Calculated properties

- TaNb2N3 (space group P63mc): MS1 density of states within about 0.4 eV of the Fermi level 0.296 states/eV per atom
- ordered CuGe$_2$Sb$_{2.5}$As$_{0.5}$ (space group Cm): GGA-PBEsol density of states within about 0.4 eV of the Fermi level 0.183 states/eV per atom
- CaPdBr5 (space group C2/c): r2SCAN+SOC density of states within about 0.4 eV of the Fermi level 0.129 states/eV per atom
- Mo$_2$W (space group Fmmm): TM density of states within about 0.4 eV of the Fermi level 0.575 states/eV per atom